Simulation summary

| Compound | Symmetry | Theory | Result | lab value |
|---|---|---|---|---|
| BiCdS2Br | C2/m | r2SCAN | gap slope with pressure 33.0 meV/GPa; theoretical gap slope with log volume -1.25 eV; theoretical least direct gap slope with log volume -1.25 eV; hydrostatic bulk modulus 37.9 GPa | - |
| C15H19NO | P-1 | r2SCAN+rVV10 | gap slope with pressure -185 meV/GPa; theoretical gap slope with log volume 2.02 eV; theoretical least direct gap slope with log volume 1.29 eV; hydrostatic bulk modulus 10.9 GPa | - |
| MgInGaSe4 | I-4 | r2SCAN+rVV10 | gap slope with pressure 51.2 meV/GPa; theoretical gap slope with log volume -1.81 eV; theoretical least direct gap slope with log volume -1.81 eV; hydrostatic bulk modulus 35.3 GPa | - |
| TiRuTe | F-43m | r2SCAN | gap slope with pressure 0.6 meV/GPa; theoretical gap slope with log volume -0.10 eV; theoretical least direct gap slope with log volume -7.87 eV; hydrostatic bulk modulus 158 GPa | - |
| Y2MnScS6 | P21/c | r2SCAN | gap slope with pressure -5.8 meV/GPa; theoretical gap slope with log volume 0.46 eV; log moment slope with log volume 0.36; hydrostatic bulk modulus 79.1 GPa | - |
| AlTe (aluminum monotelluride) | R3m | r2SCAN+rVV10 | gap slope with pressure -219 meV/GPa; theoretical gap slope with log volume 4.76 eV; theoretical least direct gap slope with log volume 0.31 eV; hydrostatic bulk modulus 21.7 GPa | - |
| AgZnAsO4 | I-4 | r2SCAN | gap slope with pressure -11.9 meV/GPa; theoretical gap slope with log volume 0.47 eV; theoretical least direct gap slope with log volume -0.66 eV; hydrostatic bulk modulus 39.4 GPa | - |
| KGdGeS4 | P21 | r2SCAN+rVV10 | gap slope with pressure -47.8 meV/GPa; theoretical gap slope with log volume 1.31 eV; theoretical least direct gap slope with log volume 0.39 eV; log moment slope with log volume 0.00; hydrostatic bulk modulus 27.5 GPa | - |
| Ni4Ta2O9 | P-3c1 | r2SCAN+U | gap slope with pressure 1.0 meV/GPa; theoretical gap slope with log volume -0.19 eV; log moment slope with log volume 0.11; hydrostatic bulk modulus 192 GPa | - |
| TeO3 (tellurium trioxide) | Pnma | r2SCAN | gap slope with pressure 56.0 meV/GPa; theoretical gap slope with log volume -6.51 eV; theoretical least direct gap slope with log volume -7.61 eV; hydrostatic bulk modulus 116 GPa | - |
| hexagonal lithium iodate | - | r2SCAN | gap slope with pressure -75.5 meV/GPa; theoretical gap slope with log volume 2.57 eV; theoretical least direct gap slope with log volume 2.47 eV; hydrostatic bulk modulus 34.1 GPa | bulk modulus 33.53 GPa (hexagonal, 293 K, adiabatic, Hill average from single-crystal elastic constants, ultrasonic pulse) |
| CaVSb2O8 | Cmmm | r2SCAN+U | gap slope with pressure 3.9 meV/GPa; theoretical gap slope with log volume -0.67 eV; theoretical least direct gap slope with log volume -1.18 eV; log moment slope with log volume 0.30; hydrostatic bulk modulus 172 GPa | - |
| NaYb(BH4)4 | C2/c | r2SCAN | gap slope with pressure -45.1 meV/GPa; theoretical gap slope with log volume 0.32 eV; theoretical least direct gap slope with log volume 0.31 eV; hydrostatic bulk modulus 7.0 GPa | - |
| La3BiO4Se3 | Amm2 | r2SCAN | gap slope with pressure 13.0 meV/GPa; theoretical gap slope with log volume -1.06 eV; theoretical least direct gap slope with log volume -1.06 eV; hydrostatic bulk modulus 81.7 GPa | - |
| Ba2Zn7F18 | P-1 | r2SCAN | gap slope with pressure 36.4 meV/GPa; theoretical gap slope with log volume -2.86 eV; theoretical least direct gap slope with log volume -2.68 eV; hydrostatic bulk modulus 78.6 GPa | - |
| CsCuZrSe3 | Cmcm | r2SCAN+rVV10 | gap slope with pressure -20.9 meV/GPa; theoretical gap slope with log volume 0.78 eV; theoretical least direct gap slope with log volume 0.78 eV; hydrostatic bulk modulus 37.5 GPa | - |
| AlNbO4 (aluminium niobate) | C2/m | r2SCAN | gap slope with pressure 3.8 meV/GPa; theoretical gap slope with log volume -0.74 eV; theoretical least direct gap slope with log volume -1.81 eV; hydrostatic bulk modulus 193 GPa | - |
| Ni2CoV2O8 | Cmce | r2SCAN+U | gap slope with pressure -16.6 meV/GPa; theoretical gap slope with log volume 2.30 eV; theoretical least direct gap slope with log volume 2.19 eV; log moment slope with log volume -0.01; hydrostatic bulk modulus 138 GPa | - |
| Ba3SbP | P21/c | r2SCAN+rVV10 | gap slope with pressure -73.4 meV/GPa; theoretical gap slope with log volume 1.89 eV; theoretical least direct gap slope with log volume 1.89 eV; hydrostatic bulk modulus 25.7 GPa | - |
| Ag2HfS3 | C2/m | r2SCAN | gap slope with pressure -22.8 meV/GPa; theoretical gap slope with log volume 1.59 eV; theoretical least direct gap slope with log volume 1.65 eV; hydrostatic bulk modulus 69.7 GPa | - |
| chalcopyrite CdGeAs2 | I-42d | r2SCAN+rVV10 | gap slope with pressure 87.2 meV/GPa; theoretical gap slope with log volume -5.58 eV; theoretical least direct gap slope with log volume -5.58 eV; hydrostatic bulk modulus 64.0 GPa | pressure slope of the gap 93 meV/GPa (chalcopyrite, 300 K, absorption), bulk modulus 70 GPa |
| Ca2Mn2Si4O11(OH)4·2H2O | C2 | r2SCAN+U | gap slope with pressure -18.9 meV/GPa; theoretical gap slope with log volume 1.44 eV; theoretical least direct gap slope with log volume 1.48 eV; log moment slope with log volume 0.11; hydrostatic bulk modulus 76.2 GPa | - |
| YVSe2S2 | P-1 | r2SCAN+rVV10 | gap slope with pressure -119 meV/GPa; theoretical gap slope with log volume 2.30 eV; theoretical least direct gap slope with log volume 1.86 eV; hydrostatic bulk modulus 19.3 GPa | - |
| CuB2S4O16 | P-1 | r2SCAN | gap slope with pressure -101 meV/GPa; theoretical gap slope with log volume 2.57 eV; theoretical least direct gap slope with log volume 2.58 eV; hydrostatic bulk modulus 25.4 GPa | - |